Q: What does HSE06@PBE give for a neutral N interstitial in Al3InN4 in P-43m (32-atom cell)?
A: The computed energy of the lowest unoccupied state relative to the highest occupied state is 2.074 eV, the net μ$_{spin}$ per cell is 1 μB and the maximum spin magnetic moment on a single atom is 0.154 μB.

Task: estimate the rev-vdW-DF2 result for a neutral S-on-Sn antisite (SSn) in Sn$_2$PtS$_6$ in P$\bar{3}$m1 (pure-element reservoirs, 36-atom supercell) (remark: doubtful: it includes the strain energy of another functional's geometry).
Answer: formation energy E$_f$ 2.1 eV

Q: What does SevenNet-l3i5 (machine-learned potential) give for Sn$_2$Ge$_3$Se$_2$TeS$_2$ in Cm?
A: The Debye temperature derived from elastic moduli is 150.6 K.

Q: What does PBE+D3(BJ) give for Hg at the Ga position (HgGa) (site 2 of 4) in Ga$_4$Se$_3$S in P3m1 (1 out of 16)?
A: The lattice parameter a is 3.767 Å, the unit-cell parameter c is 15.66 Å, the average nearest-neighbor distance at the 4-coordinate dopant site is 2.570 Å and the change in average atomic volume is -0.087 %.

Q: What does PBEsol+D3(BJ) give for an isolated sheet of GeAsSe in Pnna (thickness of 3 layers)?
A: The computed VBM–CBM gap is 1.5 eV.

Q: What does HSE06@PBE give for the (110) surface of galena (PbS) in Fm-3m (16.7 Å film)?
A: The E$_{vac}$ − E$_{VBM}$ is 4.9 eV.
Experiment gives PbS (Fm-3m) an ionisation energy of 5 eV (photoemission threshold).

Q: What does PBE+D3(BJ) give for Ca$_3$Hg$_3$As$_2$P in P$\bar{6}$ (remark: doubtful: it includes the strain energy of another functional's geometry)?
A: The alloy formation enthalpy from the P$\bar{6}$2m parent compounds CaHgP and CaHgAs is 1.143 meV per atom.

Task: estimate the DFT (LDA) result for SiGeN$_2$O in P2$_1$.
Answer: average volume per atom 13 Å³ per atom